Computed values

* Hf2TiS3Se3 in P3m1: PBE+D3(BJ) lattice constant a 3.598 Å, length of lattice vector c 17.50 Å, density 6.245 g/cm^3, ⟨dNN⟩ 2.543 Å
* Rb2FBr in P4/mbm, tetragonal: PBE lattice constant a 8.108 Å, length of lattice vector c 3.937 Å, density 3.462 g/cm^3, ⟨dNN⟩ 2.965 Å, shortest F nearest-neighbour distance 2.753 Å, d_max from F to its first coordination shell 2.753 Å
* Ga3As2Sb in Cm, monoclinic: r2SCAN lattice constant a 13.63 Å, b-axis length 4.123 Å, length of lattice vector c 11.63 Å, density 5.391 g/cm^3, ⟨dNN⟩ 2.486 Å, angle β between the conventional lattice vectors a and c 115.1 deg
* rhombohedral aluminum carbide in R-3m, rhombohedral: PBEsol lattice constant a 3.338 Å, length of lattice vector c 24.98 Å, density 2.975 g/cm^3, ⟨dNN⟩ 1.965 Å [expt.: a = 3.33, c = 24.89 Å (X-ray diffraction), density = 2.95 g/cm³ (D71)]
* VO2 (vanadium dioxide) in Pnma, orthorhombic: PBEsol lattice constant a 5.875 Å, b-axis length 3.798 Å, length of lattice vector c 8.380 Å, density 2.947 g/cm^3, ⟨dNN⟩ 1.791 Å, shortest distance between vanadium and a neighbouring atom 1.756 Å [expt.: VO2 (P21/c): density = 4.65 g/cm³]
* CaCuAlSb2 in P3m1, trigonal, +1.5% equibiaxial strain in (0001): PBEsol lattice constant a 4.454 Å, length of lattice vector c 7.469 Å, density 4.841 g/cm^3, ⟨dNN⟩ 2.714 Å, shortest Sb nearest-neighbour distance 2.589 Å, d_max from Sb to its first coordination shell 2.762 Å
* Lu3Sm2Fe19B6 in P6/mmm: PBE lattice constant a 5.042 Å, length of lattice vector c 17.09 Å
* Nb2GeS in Imm2, orthorhombic: PBEsol lattice constant a 3.285 Å, b-axis length 3.468 Å, length of lattice vector c 11.35 Å, density 7.458 g/cm^3, ⟨dNN⟩ 2.523 Å
* MgTiOs2C4 in P4mm, tetragonal: PBE lattice constant a 3.593 Å, length of lattice vector c 7.393 Å, density 8.711 g/cm^3, ⟨dNN⟩ 1.749 Å
* fcc nickel: PBEsol lattice constant a 3.461 Å, density 9.401 g/cm^3, ⟨dNN⟩ 2.448 Å, shortest Ni nearest-neighbour distance 2.448 Å, d_max from Ni to its first coordination shell 2.448 Å [expt.: a = 3.52 Å, density = 8.9 g/cm³ (fibre)]
* ordered NiSi0.25Ge0.75 in Pm, monoclinic, ε_[010] = +1%, uniaxial: r2SCAN lattice constant a 5.270 Å, b-axis length 3.429 Å, length of lattice vector c 5.743 Å, density 7.692 g/cm^3, ⟨dNN⟩ 2.310 Å, shortest Ge nearest-neighbour distance 2.320 Å
* In3Ga5TeSe7 in Cm, monoclinic: PBE+D3(BJ) lattice constant a 33.42 Å, b-axis length 3.900 Å, length of lattice vector c 6.763 Å, density 5.282 g/cm^3, ⟨dNN⟩ 2.519 Å, angle β between the conventional lattice vectors a and c 101.6 deg